Simulation summary

DFT-r2SCAN run on 1T-zirconium(IV) telluride, Ca-for-Zr substitution, 1 of 9 replaced (remark: doubtful) finished: density of states within about 0.4 eV of the Fermi level = 0.257 states/eV per atom
MACE-MPA-0 (machine-learned potential) run on ScNi4Pt in Cmmm, No. 65 finished: elastic Debye temperature = 387.3 K